Relaxed structures from a DFT study of the reaction H* → H(g) (desorption of a radical) at a surface In atom on otherwise clean InP(111)A-2×2

They can include metastable forms and reference structures, such as a clean host or a free molecule. Learned potentials proposed many of the starting structures, and made any amorphous part.

A slab (H10In45P48, net moment 1 μB), relaxed in r2SCAN+rVV10 with the first 33 atoms held:
103
Lattice="14.4172 0 0 7.2086 12.4857 0 0 0 27.5" pbc="T T F"
H 7.209 0 6
H 3.604 2.081 6
H 10.813 2.081 6
H 14.417 4.162 6
H 3.604 6.243 6
H 10.813 6.243 6
H 7.209 8.324 6
H 10.813 10.405 6
H 18.022 10.405 6
P 0 0 7.43
P 7.209 0 7.43
P 3.604 2.081 7.43
P 10.813 2.081 7.43
P 7.209 4.162 7.43
P 14.417 4.162 7.43
P 3.604 6.243 7.43
P 10.813 6.243 7.43
P 7.209 8.324 7.43
P 14.417 8.324 7.43
P 10.813 10.405 7.43
P 18.022 10.405 7.43
In 2.403 0 8.28
In 9.611 0 8.28
In 6.007 2.081 8.28
In 13.216 2.081 8.28
In 2.403 4.162 8.28
In 9.611 4.162 8.28
In 6.007 6.243 8.28
In 13.216 6.243 8.28
In 9.611 8.324 8.28
In 16.82 8.324 8.28
In 6.007 10.405 8.28
In 13.216 10.405 8.28
P 9.61 0.002 10.798
P 5.977 2.034 10.834
P 13.192 2.127 10.828
P 2.407 4.162 10.799
P 9.671 4.162 10.833
P 13.192 6.197 10.828
P 5.977 6.29 10.834
P 9.61 8.323 10.798
P 16.877 8.326 10.834
P 20.395 10.359 10.833
P 13.187 10.45 10.833
P 9.668 12.484 10.834
In 12.034 0.003 11.635
In 1.194 2.063 11.63
In 8.397 2.102 11.633
In 4.828 4.162 11.648
In 8.398 6.222 11.634
In 15.611 6.261 11.631
In 12.034 8.321 11.635
In 8.398 10.422 11.634
In 15.607 10.388 11.634
In 12.021 4.162 11.8
In 4.808 8.325 11.809
In 12.016 12.484 11.809
P 11.992 0.028 14.186
P 1.211 2.088 14.184
P 8.413 2.074 14.184
P 4.808 4.162 14.203
P 15.628 6.236 14.185
P 8.414 6.251 14.185
P 11.992 8.296 14.186
P 8.412 10.392 14.189
P 15.62 10.418 14.19
P 12.035 4.162 14.319
P 19.223 8.33 14.334
P 12.014 12.479 14.334
In 14.409 0 14.994
In 7.233 4.163 15.04
In 14.408 8.323 14.995
In 7.25 0.008 15.137
In 3.586 2.115 15.133
In 10.778 2.086 15.146
In 14.472 4.162 15.133
In 3.586 6.208 15.134
In 10.778 6.237 15.149
In 7.25 8.316 15.138
In 10.797 10.352 15.119
In 18.005 10.457 15.118
P 7.195 4.164 17.609
P 14.422 8.338 17.601
P 7.213 12.47 17.601
P 7.497 0.022 17.72
P 10.695 1.963 17.682
P 3.432 2.304 17.717
P 14.754 4.161 17.711
P 17.847 6.017 17.718
P 10.695 6.368 17.685
P 7.496 8.303 17.721
P 10.676 10.105 17.703
P 17.885 10.703 17.703
In 5.904 1.957 17.811
In 13.158 2.231 17.807
In 13.157 6.09 17.808
In 5.901 6.371 17.812
In 16.998 8.363 17.784
In 5.921 10.24 17.789
In 13.13 10.569 17.789
In 9.79 12.446 17.783
In 9.647 4.165 18.53
H 9.544 4.163 20.266
